Simulation summary

optB88-vdW//rev-vdW-DF2 predicts that BH₃ adsorbed on Mo(110) with a precoverage of 1.7 (CH₃)₃CN nm⁻² (in-plane cell area 1.75 nm²) (remark: the same calculation in rev-vdW-DF2 missed its lab check on clean surfaces; the clean surface's cell may differ in width) has a weakening of adsorption relative to the clean surface (positive if weaker) of -0.05 eV.

HSE06 ΔSCF on r2SCAN geometries gives a Zn atom (with a share of the trapped electrons; neighbours O at 2.02, 2.03 and 2.07 Å; nearest metal Ga at 2.63 Å; 1.59 Å from the defect) at an O vacancy holding one H (charge -1; as H on metal; the missing O was bonded to 1 Ga and 2 Zn; nearest metals Zn at 1.3 Å, Zn at 1.6 Å, Ga at 1.7 Å, In at 3.1 Å and Zn at 3.5 Å) in a-InGaZnO₄ (low density, 5.24 g/cc) (remark: not checked against measurements; a learned potential made the glass; metals trap two of the electrons, and in HSE06 such forms are almost never as stable as charge +1; without the cell's charged background, about 0.2 eV higher per unit of positive charge) a Zn 2p binding energy relative to the average for zinc in the defect-free film of -0.13 eV.

PBE0-D3(BJ)//ωB97X-D3(BJ) gives the gas-phase oxidative addition RhCl(PF3) + SiH4 → RhH(SiH3)Cl(PF3) (remark: the same calculation in ωB97M-V missed its lab check on activation energies) an enthalpy of the activated complex at 298 K relative to the separated-reactant asymptote (triplet route, elementary step 2 of 2) of 35.1 kJ/mol.

r2SCAN+rVV10 gives a loss peak (mostly the O-H stretch of OH bonded to Hf) in the infrared difference spectrum (after less before, reacting groups only, field normal to the surface, 20 cm-1 line width) of the step O-H* + ZnEt2 → O-ZnEt* + C2H6 on hydroxylated monoclinic HfO2(-111), with 2.3 terminal OH and 2.3 bridging OH per nm² (1.3 nm² cell) (remark: not checked against measurements; the product may have lower forms) a decrease in IR intensity per cell (single-line equivalent, matched by peak height) of 13 km/mol.

PBE0-D3(BJ)/SMD//B3LYP-D4 with 12 explicit outer waters predicts that the formation of [TiO(C₂H₄O₂)(H₂O)₄]²⁺ from [TiO(H₂O)₅]²⁺ and C₂H₄O₂ in aqueous solution with release of H₂O (ligand, in any protonation state: acetate) (remark: not checked against measurements, and ωB97M-V/SMD's mean absolute error on binding constants is 1.8 log units) has a common logarithm of the reaction equilibrium constant at 25 °C of -0.8.

rev-vdW-DF2 gives the reaction CH3C(C)C(CH2)CH3* + O* → CH3C(CH2)C(C)CH2* + OH* on Ru(10-15) (remark: this method missed its lab check) a barrier height from the separately adsorbed reactants of 1.34 eV.

HSE06-D3(BJ)//r2SCAN+rVV10 predicts that the reaction N-[C2H6ClSi]* + MoO2Cl2 → N-MoOCl2(O[C2H6ClSi])* at a full inhibitor layer of dichlorodimethylsilane (bound by SiMe2Cl2 + H* → SiC2H6Cl* + HCl; 2.6 per nm²), less one molecule per cell, on amorphous Si₃N₄ with surface densities of 4.3 NH₂ and 4.3 NH per nm² (A = 1.16 nm² per cell) (remark: not checked against measurements; its edge-sharing tetrahedra may be unusually reactive; one patch of a glass that a learned potential made; the slab has a lower form) has a transition-state energy relative to the separated reactants of 1.36 eV, an activation barrier from the adsorbed state of 2.84 eV and a ΔE_rxn (separated reactants → adsorbed products) of -0.87 eV.

r2SCAN ΔSCF on r2SCAN+rVV10 geometries gives a surface Ir atom (bonded to 9 Ir, and to Co of the adsorbate; 1.2 Å below the adsorbate-free surface's top heavy atom; one of 2 alike) beside intact adsorbed CoCp(CO)2 on Ir(111), with a quarter layer of O in fcc hollows (2×2) (coverage 0.98 per nm²) (remark: its lab check passed, but had no case like this; partly dissociated, with a bond stretched by over 18%; at best metastable, as a reacted form is lower; a bond of the surface opens) an Ir 4f7/2 BE (vs. E_F, one-point calibration to experiment) of 60.49 eV, an Ir 4f7/2 chemical shift referenced to the substrate's own Ir 4f7/2 line of -0.31 eV, an initial-state term of ΔE_B(Ir 4f7/2) relative to the substrate line of -0.32 eV and a ΔBE_final(Ir 4f7/2) vs. substrate peak of 0.01 eV.

HSE06 gives interstitial O near the interface of amorphous Al2O3 on amorphous InGa3Zn2O8 (1.6 Å into the amorphous InGa3Zn2O8 from interface 2, bonded to 1 O at charge +2, bonded to 2 Ga + 1 Zn at charge -2) (remark: one site in one model) a net spin polarization N↑ − N↓ in charge state +1 of 1 μ_B, a nearest-neighbor distance of the O atom, to O, charge state +1 of 1.3 Å, an intrinsic atomic orbital charge, O atom, q = +1 of -0.19 e and a largest Hirshfeld-projected spin on any one atom, an O atom, charge state +1 of 0.46 μ_B.

LC-ωPBE-D3(BJ)/SMD//B3LYP-D4 with no outer waters predicts that the aqueous conversion of [Ge(C4H3O6)(OH)3]²⁻ (trigonal bipyramidal, singlet, ligand bound by 1 alcohol O and 1 carboxyl O, protonated at alcohol O) to [Ge(C4H3O6)(OH)3(H2O)]²⁻ (octahedral, singlet, ligand bound by 1 alcohol O and 1 carboxyl O, protonated at alcohol O) (balanced by liquid water; ligand, in any protonation state: L-tartrate) (remark: not checked against measurements) has a standard ΔG at 25 °C of 36.8 kJ/mol.

ωB97M-V/C-PCM//B3LYP-D4 predicts that In–Sb bond cleavage in InCl₂(H₂O)-SbH₂ (a cluster model of InSb) by H₃PO₄ in aqueous solution (3 extra explicit H2O, [etchant] = 1 M, incoming ligand coordinates to the metal first) (remark: this method missed its lab check; includes the metal's uptake of water; the metal may hold too few waters) has a G(product complex) − G(separated reactants) at 25 °C of 33.8 kJ/mol.

rev-vdW-DF2 with HSE06 band edges predicts that Zn on Ga's site in wurtzite GaN [P63mc] (with the pure elements as reservoirs) (remark: not checked against measurements) has a defect formation energy with E_F halfway between the VBM and CBM of 1.72 eV and a stable charge state q at midgap E_F of -1 e.

CCSD(T)//ωB97X-D3(BJ) gives the gas-phase dissociative ionization e⁻ + IrClBr → IrBr⁺ + Cl + 2 e⁻ (remark: not checked against measurements) a 0 K thermochemical threshold energy of 12.72 eV.

scalar-relativistic ωB97M-V predicts that the O–Sb pair (neutral atoms, isolated) (lowest-energy state found, zero impact parameter, as a function of c.m. collision energy) (remark: not checked against measurements) has a closest-approach distance at 1 eV of 1.449 Å, a closest-approach distance at 3 eV of 1.405 Å, a closest-approach distance at 10 eV of 1.301 Å, a closest-approach distance at 30 eV of 1.148 Å, a closest-approach distance at 100 eV of 0.919 Å and a closest-approach distance at 300 eV of 0.684 Å.

harmonic transition-state theory on rev-vdW-DF2 predicts that the elementary step SiHN(CH₃)₂* → SiN(CH₃)₂* + H* on the Si-terminated (011) surface of PtSi (axes b < a < c) (remark: this method missed its lab check on barriers) has a log10(k_1/s⁻¹), forward step, T = 200 °C of 8.5, a log10(k_1/s⁻¹), forward step, T = 300 °C of 9.4, a log10(k_1/s⁻¹), forward step, T = 400 °C of 9.9 and a log10 of the site-normalized backward rate constant in s⁻¹ at unit coverages, 300 °C of 7.3.

r2SCAN+rVV10 gives polar orthorhombic (Pca21) HfO2 with Ca on 3.12% of the cation sites and Nb on 6.25% of the cation sites (stress-free, one quasi-random Hf29Nb2CaO64 cell) (remark: not checked against measurements) an a lattice parameter of 5.234 Å, a b lattice parameter of 5.017 Å and a c-axis lattice parameter of 5.046 Å.

ωB97M-V/SMD//B3LYP-D4 gives the oxidation of the Ga–P bond in the GaP cluster model Ga(OH)₂(H₂O)-PH₂ by H₂O₂ in aqueous solution (extra explicit H2O: 3, etchant: 1 mol/L, reaction type: multistep oxidation) (remark: this method missed its lab check; probably too high, as this functional overestimates saddles with a long O-O bond; includes the metal's uptake of water; the metal may hold too few waters) an electronic energy of the first transition state relative to the separated reactants (P-O forms, O-O breaks and 2 H transfers) of 53.6 kJ/mol.

r²SCAN predicts that a free-standing 0.41 nm thick (111) film of Cu [Fm-3m] (2 atomic layers) (remark: not checked against measurements) has an excess energy with respect to bulk at 0 K of 0.530 eV per atom and a (E − E_bulk)/A at 0 K (A the nominal surface area) of 1.53 J m⁻².

PBE0-D3(BJ) on r2SCAN+rVV10 geometries gives the reaction Si-N + H2O → Si-OH + H-N of one molecule with one Si-N bond in amorphous-phase Si₂N₂O (for the bond that gave the lowest TS in the search) (remark: barely checked against measurements; a learned potential made the glass; probably about 0.2 eV too low, to judge by coupled cluster on molecules) an activation energy E_a from the lowest-energy pre-reaction state at the bond of 0.38 eV.

r2SCAN (VASP) predicts that Sb_Si at the (0001) double Shockley stacking fault (2SSF) of type (6,2) in silicon carbide (SiC) [P6₃mc] (4H, Zhdanov sequence towards the Si face, q = +1) (remark: not checked against measurements; uncertain by about 0.01 eV from the potential step across the fault) has a segregation energy (on the site nearest the fault plane, negative if bound, from the bulk's hexagonal site, from the side of the polar fault on which the guest's energy is lower) of 0.121 eV and a segregation energy (on the lowest site near the fault, negative if bound, from the bulk's hexagonal site, from the side of the polar fault on which the guest's energy is lower) of 0.053 eV.

HSE06 on r2SCAN geometries gives a Ga atom (bonded to 6 O; 3.63 Å from the defect) at an O vacancy holding one H (charge +1; as H on metal; the missing O was bonded to 2 In and 1 Ga; nearest metals In at 2.0 Å, In at 2.1 Å, Ga at 2.8 Å, In at 3.1 Å and Ga at 3.2 Å) in amorphous In-Ga oxide (In:Ga = 2:1) (remark: such values missed their lab check; a learned potential made the glass; includes a lasting rearrangement of the glass) a quadrupole interaction constant C_Q of the ⁷¹Ga nucleus of 24.7 MHz.

r2SCAN-D4/SMD//B3LYP-D4 gives the aqueous oxidation of the Ge-Si bond of GeH(SiH3)F-SiH3 (a cluster model of SiGe) by HO2⁻ (3 further explicit waters, etchant at 1 mol/L, multistep oxidation) (remark: this method missed its lab check; the vibrations don't confirm a saddle) a Gibbs energy of the second transition state relative to the separated reactants (Si-O forms and Ge-O breaks, 25 °C) of 18.7 kJ/mol.

transition-state theory with Eckart tunneling on ωB97M-V//ωB97X-D3(BJ) gives the gas-phase formation of SiH₃SiF₃ and SiH₃F from SiF₄ and Si₂H₆ by silylation (remark: not checked against measurements) a high-pressure-limit log₁₀(reaction efficiency per collision) at 100 °C of -37.0, a high-pressure-limit log₁₀(reaction efficiency per collision) at 200 °C of -30.2, a high-pressure-limit log₁₀(reaction efficiency per collision) at 300 °C of -25.7 and a high-pressure-limit log₁₀(reaction efficiency per collision) at 400 °C of -22.5.

LAK on r2SCAN geometries predicts that a Ga atom (bonded to 4 O; 2.58 Å from the defect) at interstitial H (charge -1; as a hydroxyl; nearest metals Ga at 2.5 Å, Ga at 2.6 Å, Ga at 2.6 Å, In at 2.9 Å and In at 2.9 Å) in amorphous 2:3:1 indium-gallium-zinc oxide (remark: such values missed their lab check; a learned potential made the glass; it may ionize in a larger cell; metals trap two of the electrons, and in HSE06 such forms are almost never as stable as charge +1; the sign means little, as η is near 1) has a quadrupole interaction constant C_Q of the ⁷¹Ga nucleus of 13.1 MHz.